Calculated properties

[ωB97M-V/SMD//B3LYP-D4 with no outer waters] [Co(H2O)6]²⁺ + C4H5NO4²⁻ = [Co(C4H5NO4)(H2O)3] + 3 H2O (aqueous), ligand, in any protonation state: L-aspartate (remark: this method missed its lab check; the method's mean absolute error on like measurements is 9.3 log units): log₁₀ K_bind (25 °C) = 20.2, ΔrG° at 25 °C = -115.4 kJ/mol
[LC-ωPBE-D3(BJ)/SMD//B3LYP-D4 with no outer waters] Ba(H2O)9²⁺ + F⁻ = BaF(H2O)7⁺ + 2 H2O (aqueous) (remark: the same calculation in ωB97M-V/SMD missed its lab check; the method's mean absolute error on like measurements is 10.4 log units): log₁₀ K_bind (25 °C) = 8.2
[PBE0-D3(BJ)/SMD//B3LYP-D4 with no outer waters] Sr(H2O)9²⁺ + Br⁻ = SrBr(H2O)6⁺ + 3 H2O (aqueous) (remark: the same calculation in ωB97M-V/SMD missed its lab check; the method's mean absolute error on like measurements is 10.0 log units): log₁₀ K_bind (25 °C) = 3.7
[LC-ωPBE-D3(BJ)/SMD//B3LYP-D4 with no outer waters] C2H3O3⁻ binding to [Ce(H2O)8]³⁺ in water (giving [Ce(C2H3O3)(H2O)7]²⁺ + H2O), ligand, in any protonation state: glycolate (remark: the same calculation in ωB97M-V/SMD missed its lab check; the method's mean absolute error on like measurements is 10.4 log units): log₁₀ K_bind (25 °C) = 4.7
[r2SCAN-D4/SMD//B3LYP-D4 with no outer waters] reaction of aqueous Zn(NO3)2(H2O)4 with NO3⁻ to form Zn(NO3)3(H2O)3⁻ and H2O, ligand, in any protonation state: nitrate (remark: the same calculation in ωB97M-V/SMD missed its lab check; the method's mean absolute error on like measurements is 10.1 log units): log₁₀ K_bind (25 °C) = 0.2
[r2SCAN-D4/SMD//B3LYP-D4 with no outer waters] the aqueous equilibrium [Mn(NO3)(H2O)5]⁺ + NO3⁻ ⇌ [Mn(NO3)2(H2O)4] + H2O, ligand, in any protonation state: nitrate (remark: the same calculation in ωB97M-V/SMD missed its lab check; the method's mean absolute error on like measurements is 10.1 log units): log₁₀ K_bind (25 °C) = 1.7
[ωB97M-V/C-PCM//B3LYP-D4 with no outer waters] the aqueous equilibrium [Pt(C2H4NO2)(H2O)2]⁺ + C2H4NO2⁻ ⇌ [Pt(C2H4NO2)2] + 2 H2O, ligand, in any protonation state: glycinate (remark: the same calculation in ωB97M-V/SMD missed its lab check): log₁₀ K_bind (25 °C) = 29.3
[r2SCAN-D4/SMD//B3LYP-D4 with 12 explicit outer waters] reaction of aqueous Cu(H2PO4)2(H2O)3 with H2PO4⁻ to form Cu(H2PO4)3(H2O)2⁻ and H2O, ligand, in any protonation state: phosphate (remark: the same calculation in ωB97M-V/SMD missed its lab check; the method's mean absolute error on like measurements is 2.9 log units; a species may have a lower form): log₁₀ K_bind (25 °C) = 1.8
[ωB97M-V/C-PCM//B3LYP-D4 with no outer waters] the aqueous equilibrium [Ti(H2O)6]³⁺ + HPO4²⁻ ⇌ [Ti(H2PO4)(OH)(H2O)4]⁺ + H2O, ligand, in any protonation state: phosphate (remark: the same calculation in ωB97M-V/SMD missed its lab check): log₁₀ K_bind (25 °C) = 43.5
[ωB97M-V/SMD//B3LYP-D4 with 12 explicit outer waters] complexation equilibrium [Co(C2H4NO2)(H2O)4]²⁺ + C2H4NO2⁻ ⇌ [Co(C2H4NO2)2(H2O)2]⁺ + 2 H2O in water, ligand, in any protonation state: glycinate (remark: this method missed its lab check; the method's mean absolute error on like measurements is 2.5 log units): log₁₀ K_bind (25 °C) = 12.5, ΔrG° at 25 °C = -71.2 kJ/mol
[ωB97M-V/SMD//B3LYP-D4 with no outer waters] complexation equilibrium [Y(C2H4NO2)(H2O)6]²⁺ + C2H4NO2⁻ ⇌ [Y(C2H4NO2)2(H2O)4]⁺ + 2 H2O in water, ligand, in any protonation state: glycinate (remark: this method missed its lab check; the method's mean absolute error on like measurements is 9.3 log units): log₁₀ K_bind (25 °C) = 9.9, ΔrG° at 25 °C = -56.6 kJ/mol
[r2SCAN-D4/SMD//B3LYP-D4 with 12 explicit outer waters] the aqueous equilibrium [Sc(H2O)7]³⁺ + Cl⁻ ⇌ [ScCl(H2O)5]²⁺ + 2 H2O (remark: the same calculation in ωB97M-V/SMD missed its lab check; the method's mean absolute error on like measurements is 2.9 log units): log₁₀ K_bind (25 °C) = -2.0
[PBE0-D3(BJ)/SMD//B3LYP-D4 with no outer waters] binding of C2H8N2 to [Fe(C2H8N2)2(H2O)2]³⁺ in water to give [Fe(C2H8N2)3]³⁺ and 2 H2O, ligand, in any protonation state: ethylenediamine (remark: the same calculation in ωB97M-V/SMD missed its lab check; the method's mean absolute error on like measurements is 10.0 log units): log₁₀ K_bind (25 °C) = 20.5
[ωB97M-V/SMD//B3LYP-D4 with no outer waters] complex-formation equilibrium Sc(C6H4O2)(H2O)4⁺ + C6H4O2²⁻ = Sc(C6H4O2)2(H2O)2⁻ + 2 H2O in aqueous medium, ligand, in any protonation state: catecholate (remark: this method missed its lab check; the method's mean absolute error on like measurements is 9.3 log units): log₁₀ K_bind (25 °C) = 27.3, ΔrG° at 25 °C = -155.9 kJ/mol